{"compound": "3C-SiC (F-43m) with Ge on 3.12% of the Si sites (1.5×10²¹ cm⁻³)", "system": "periodic array of neutral dopants, at the undoped r2SCAN lattice, no spin-orbit coupling", "method": "TASK on r2SCAN geometries", "remark": "the same calculation in HSE06 missed its lab check", "computed shift in bandgap energy from the undoped to the doped crystal (host-like band edges) [eV]": 0.012}
{"compound": "an isolated pair of neutral C and Rb atoms", "system": "lowest electronic state found, relative to the separate atoms", "method": "scalar-relativistic MP2", "remark": "not checked against measurements", "V(r = 0.125 Å) [eV]": 10427.4, "V(r = 0.15 Å) [eV]": 7516.1, "V(r = 0.2 Å) [eV]": 4341.8, "V(r = 0.25 Å) [eV]": 2802.6, "V(r = 0.3 Å) [eV]": 1915.8, "V(r = 0.35 Å) [eV]": 1323.4}
{"compound": "elementary step Mo(CH₂CHCHCH₂)(CH₂CHCHCH)* + * → Mo(CH₂CHCHCH₂)* + CH₂CHCHCH* on Mo(110)", "method": "harmonic transition-state theory on r2SCAN+rVV10//rev-vdW-DF2", "remark": "the same calculation in rev-vdW-DF2 missed its lab check on barriers", "log₁₀ of the forward rate constant kf (s⁻¹) at 200 °C": 3.7, "log₁₀ of the forward rate constant kf (s⁻¹) at 300 °C": 5.2, "log₁₀ of the forward rate constant kf (s⁻¹) at 400 °C": 6.2, "log10 kb (s⁻¹ per site, unit coverages) at 300 °C": 3.6}
{"compound": "one extra Co atom in porous carbon-doped silicon oxide (SiCOH) with two methyl groups for each three Si", "system": "charge 0, mean over cells", "method": "DFT-r2SCAN", "remark": "not checked against measurements; the glass is a bond-switching model; charge or spin leaves the guest in some cells; a saddle is unconfirmed; a lower path may be missing; an electronic state is unsure", "Em for migration 10 Å away from the lowest-energy site [eV]": 2.43}
{"compound": "gas-phase dissociation SiH3(NsBu2) → SiH2(NsBu2) + H", "method": "r2SCAN-D4//ωB97X-D3(BJ)", "remark": "not checked against measurements", "bond dissociation energy (BDE) at 0 K [eV]": 3.56}
{"compound": "monoclinic hafnium oxide", "space_group": "P2₁/c", "system": "defect pair of an interstitial F atom and a N atom occupying an O lattice site, charge -1, spin 1/2, on the O site with 3 Hf at a mean 2.08 Å, about C1 symmetry, nucleus: O with 3 Hf at 2.04 to 2.09 Å, 2.44 Å from the atom with the most spin", "method": "DFT-HSE06", "remark": "this charge is never the stable one", "principal component of A(¹⁷O) with the smallest absolute value [MHz]": -21.0, "oxygen-17 hyperfine interaction tensor eigenvalue with the middle absolute value [MHz]": -21.3, "principal component of A(¹⁷O) with the largest absolute value [MHz]": -55.8, "core spin-polarisation contribution to A_iso(¹⁷O) [MHz]": 9.34}
{"compound": "clean (0001) facet of Ru", "system": "reaction [C2H5O]* + Ru(tmm)(CO)3 → [C2H5O]Ru(tmm)(CO)2* + CO (Ru(tmm)(CO)3 = tricarbonyl(trimethylenemethane)ruthenium) at a full inhibitor layer of ethanol (bound by EtOH → C2H5O* + ½ H2; 5.7 per nm²), less one molecule per cell,, 1.57 nm² cell", "method": "rev-vdW-DF2//r2SCAN+rVV10", "remark": "not checked against measurements; the top may be a constrained point on the way into the layer", "transition-state level, with the zero of energy at the separated reactants [eV]": 0.20}
{"compound": "Si(111) surface covered with adsorbed fluorine", "system": "reaction H2(g) + F* → H* + HF(g) (exchange with a surface group; the two bonds swap partners) at a surface Si atom, 1.15 nm² cell", "method": "transition-state theory on HSE06-D3(BJ)//r2SCAN+rVV10 with a CCSD(T) cluster correction", "remark": "not checked against measurements", "log10 r (r in s⁻¹ per free site), from the gas phase at 1 Torr and 400 °C": -13.9, "log10 r (r in s⁻¹ per free site), from the gas phase at 1 Torr and 600 °C": -9.8, "log10 r (r in s⁻¹ per free site), from the gas phase at 1 Torr and 800 °C": -7.1, "log10 r (r in s⁻¹ per free site), from the gas phase at 1 Torr and 1000 °C": -5.3}
{"compound": "indium zinc oxide (amorphous, 1 In per 5 Zn)", "system": "O atom (bonded to 1 In and 3 Zn; 2.87 Å from the defect) at interstitial H (charge -1; as a hydroxyl; nearest metals Zn at 2.4 Å, Zn at 2.4 Å, Zn at 2.6 Å, Zn at 2.8 Å and Zn at 2.9 Å)", "method": "DFT-r2SCAN", "remark": "such values missed their lab check; a learned potential made the glass; it may ionize in a larger cell; metals trap two of the electrons, and in HSE06 such forms are almost never as stable as charge +1; includes a lasting rearrangement of the glass", "¹⁷O quadrupolar coupling constant C_Q [MHz]": -2.43, "electric-field-gradient (EFG) asymmetry η": 0.45}
{"compound": "ligand redistribution SiBr₄(g) + AlH₃(g) → SiHBr₃(g) + AlH₂Br(g)", "method": "transition-state theory with Eckart tunneling on PW6B95-D3(BJ)//ωB97X-D3(BJ)", "remark": "not checked against measurements; overstated, as the saddle lies below the reactants", "log10 of the high-pressure-limit rate constant (cm³ molecule⁻¹ s⁻¹) at 100 °C": -13.0, "log10 of the high-pressure-limit rate constant (cm³ molecule⁻¹ s⁻¹) at 200 °C": -13.1, "log10 of the high-pressure-limit rate constant (cm³ molecule⁻¹ s⁻¹) at 300 °C": -13.1, "log10 of the high-pressure-limit rate constant (cm³ molecule⁻¹ s⁻¹) at 400 °C": -13.1}
{"compound": "Cu_4 on low-temperature (α) cristobalite SiO₂(101), 4.9 F·nm⁻²", "system": "lowest form found, unreacted with the surface", "method": "DFT-PBEsol", "remark": "the same calculation in r2SCAN+rVV10 missed its lab check", "cluster binding energy per atom vs. separated adatoms on the surface (positive = bound) [eV]": 1.81, "adatom detachment energy (one atom, final state an isolated adatom) [eV]": 2.83, "formation energy per atom relative to the bulk metal [eV]": 2.18, "Eb/n relative to isolated gas-phase atoms (positive = bound) [eV]": 1.89, "fragmentation energy, N → 2 + 2 atoms, both fragments adsorbed [eV]": 1.87}
{"compound": "amorphous Si4O5N2", "system": "reaction Si-N + H2O → Si-OH + H-N of one molecule with one Si-N bond, at one 1.76 Å bond picked as typical, with the attacked Si bonded to 3 O and 1 N, and the leaving N to 3 Si at angles of 111° and 119° to the bond", "method": "transition-state theory on r2SCAN+rVV10", "remark": "not checked against measurements; a learned potential made the glass; may be several orders of magnitude too high; the highest of 2 saddles; no tunnelling or back reaction", "common logarithm of the rate constant in s⁻¹ at T = 25 °C, given a molecule neighboring the bond": -18.2, "log10 of the rate in s⁻¹, normalized per bond, at the equilibrium gas loading for 1 bar and 25 °C": -19.6}
{"compound": "a single Ru adatom on Cu(100) under 3% of biaxial tension", "method": "r2SCAN+rVV10", "remark": "this method missed its lab check on metal adatoms; the adatom is metastable, as it's lower once it enters or rearranges the surface", "E_ads (vs. isolated atom, negative = bound) [eV]": -3.951}
{"compound": "(100)-oriented Si₀.₅Ge₀.₅ with a 2×1 surface whose dimer atoms each carry one H", "system": "etch step (*Si)GeH3 + *Si-H → *Si + *Si + GeH4(g) (GeH4 leaving, with a neighbour's H; once the site has reacted with 2 H2), at the Ge that starts bonded to H at 1.53, H at 1.53, H at 1.54 and Si at 2.39 Å, whose 2.39 Å bond breaks, 1.22 nm² cell", "method": "r2SCAN+rVV10", "remark": "this method missed its lab check on desorption; may include the relief of strain in an etched pit; one random arrangement of the alloy", "reaction energy E_rxn with the separated products as the final state [eV]": 1.95, "E_des of the gaseous product [eV]": 0.26}
{"compound": "InGaZnO₄ (IGZO)", "space_group": "P2/m", "system": "Hf atom occupying an In lattice site, Ga and Zn ordered in rows, charge +1, on the In site with 6 O at 2.17 to 2.23 Å, atom: O with 2 Ga at 1.86 to 2.06 Å and 2 Zn at 2.04 Å, 5.0 Å from the defect", "method": "DFT-r2SCAN", "ground-state Bader charge of O [e]": -1.30, "change in O Bader charge relative to the perfect crystal [e]": 0.00}
{"compound": "amorphous InGaZnO_x (In/Ga/Zn molar ratio 2/1/1)", "system": "99 O atoms, defect-free, quenched sample 3", "method": "r2SCAN with semicore states", "remark": "such values missed their lab check; a learned potential made the glass", "site-averaged absolute value of C_Q for ¹⁷O (all O sites) [MHz]": 3.56, "average absolute ¹⁷O NQCC (C_Q) across the 45 sites bonded to 3 metal cations [MHz]": 4.63, "average absolute ¹⁷O NQCC (C_Q) across the 54 sites bonded to 4 metal cations [MHz]": 2.68}